crystal	case	functional	remark	result
elementary step *SiH2I2 → *SiHI2 + *H on Si-terminated C54-TiSi2(111) in the presence of 4.4 preadsorbed CH3CH(CH3)O per nm²	1.36 nm² cell	r2SCAN+rVV10//rev-vdW-DF2	not checked against measurements; the surface itself rearranges; the layer rearranges into a lower form than its reference; an adsorbed state may be short-lived; the layer rearranges into a higher form than its reference, and a lower one may exist; the layer has a lower arrangement that the search missed; the search may have missed a lower arrangement of the layer	ΔE_rxn (species adsorbed separately) 0.57 eV
InN (0001) surface, 2×2, In adatoms, otherwise adsorbate-free	reaction GeH4(g) → GeH3* + H* (dissociative adsorption; GeH3 goes to the In rest atom and H to the In adatom) at an adatom and the nearest rest atom (bare In and bare In), 1.30 nm² cell	rev-vdW-DF2//r2SCAN+rVV10	not checked against measurements; its electronic state is in doubt; the path was followed in a higher electronic state	ΔE_rxn from the separated reactants to the product -1.14 eV
Ru(0001) with 4.0 I per nm² on its terrace	etch step *RuI + *I → RuI2(g) (the Ru is an adatom, and takes I from the terrace), 1.01 nm² cell	rev-vdW-DF2//r2SCAN+rVV10	not checked against measurements; its electronic state is in doubt; the open-shell product is less sure	E_rxn to the isolated products 5.73 eV; desorption energy of the volatile product 5.57 eV
ligand-loss step in which adsorbed Al(N(CH3)2)(Cp) sheds its Cp ring, which stays adsorbed, leaving Al(N(CH3)2)*, on the NiAl(100) surface terminated by Al	-	r2SCAN+rVV10//rev-vdW-DF2	this method puts whole depositions too far uphill; an adsorbate's ring lies on the surface, and has nearly left its metal	ΔE_rxn (species adsorbed separately) -0.43 eV
a-SiO2 surface at a coverage of 4.1 F nm⁻²	etch step (*O)SiF3 + *Si-F → *O-*Si + SiF4(g) (SiF4 leaving, with a neighbour's F; once the site has reacted with 2 HF), at the Si that starts bonded to F at 1.56, F at 1.57, F at 1.57 and O at 1.60 Å, whose 1.60 Å bond breaks, 1.45 nm² cell	rev-vdW-DF2//r2SCAN+rVV10	r2SCAN+rVV10 missed its lab check on desorption; one patch of a glass that a learned potential made; one site of one small amorphous model; the surface is metastable, as it has a lower form	reaction energy for infinitely separated products 2.32 eV; desorption energy E_des of the volatile product 0.39 eV
BPSG oxide with atomic ratios B/Si = 3/14 and P/Si = 2/14 (simulation cell Si28B6P4O75)	reaction Si-O + HCl → Si-Cl + H-O of one molecule with one Si-O bond, at one 1.61 Å bond picked as typical, with the attacked Si bonded to 4 O, and the leaving O to 2 Si at an angle of 150° to the bond	r2SCAN+rVV10	this method missed its lab check on reaction energies; the glass is a bond-switching model	energy of reaction from the separated gas molecule and glass, negative when energetically favored 0.90 eV
hydroxylated monoclinic HfO2(-111) surface bearing 2.3 terminal OH and 2.3 bridging OH per nm²	reaction O-H* + MgCp2 → O-Mg(C5H5)* + CpH (first ligand exchange), 1.31 nm² cell	r2SCAN+rVV10	not checked against measurements; other bonds change too	E(separated products) − E(separated reactants) -1.27 eV; ΔE (separated reactants → adsorbed products, before desorption) -2.00 eV; E_des of the gas-phase product 0.73 eV
elementary step CCCHCO* + * → CHCC* + CO* on Ir(100)	-	rev-vdW-DF2	not checked against measurements	ΔE_rxn (species adsorbed separately) -0.34 eV
elementary step CH2N* → HCN* + H* at the Al/Ru-terminated (110) surface of RuAl	-	rev-vdW-DF2	not checked against measurements	ΔE_rxn (species adsorbed separately) -0.28 eV
the reaction Si2H6* → SiH3SiH2* + H* on Rh(211) precovered with 5.6 Cl per nm²	1.07 nm² cell	RPBE//rev-vdW-DF2	not checked against measurements; an adsorbed state may be short-lived; only a state on top of the layer, and a chemisorbed one may have been missed; it may split as it lands; a bond is so stretched that an adsorbate may be little more than its pieces	ΔE_rxn (species adsorbed separately) -0.99 eV
uncovered In0.5Ga0.5As (110) crystal face	etch step (*AsH)(*Cl)GaCl2 → the surface without it + GaCl3(g) (GaCl3 leaving; once the site has reacted with 3 HCl), 1.46 nm² cell	HSE06-D3(BJ)//r2SCAN+rVV10	not checked against measurements; the alloy is an ordered stand-in	reaction energy for infinitely separated products 1.79 eV
elementary step SiBr(CH3)3* + * → SiBr(CH3)2* + CH3* on W(110)	-	optB88-vdW//rev-vdW-DF2	not checked against measurements	ΔE_rxn (species adsorbed separately) 1.02 eV
reaction iPr-amd* → CH3CH(CH3)NC(CH3)N* + CH3CHCH3* on Al/Cu-terminated θ-CuAl2(101)	iPr-amd: N,N'-diisopropylacetamidinate	r2SCAN+rVV10//rev-vdW-DF2	not checked against measurements	ΔE_rxn (species adsorbed separately) -0.65 eV
decomposition of CH3N(CH3)CH2C(CH2)O* into CH3N(CH3)CHC(CH2)O* and H* over Ni/Si-terminated NiSi(010) (lattice constants ordered b < a < c)	-	RPBE//rev-vdW-DF2	not checked against measurements	ΔE_rxn (species adsorbed separately) -0.54 eV
reaction ZrI2* → ZrI* + I* on Al-terminated D023-ZrAl3(110)	-	r2SCAN+rVV10//rev-vdW-DF2	this method puts whole depositions too far uphill	ΔE_rxn (species adsorbed separately) 0.12 eV
CH3N(CH3)CH2C(CH3)O_ads → CH3CCH2N(CH3)CH3_ads + O_ads on aluminum-terminated Ni2Al3(10-11)	-	RPBE//rev-vdW-DF2	not checked against measurements	ΔE_rxn (species adsorbed separately) -1.37 eV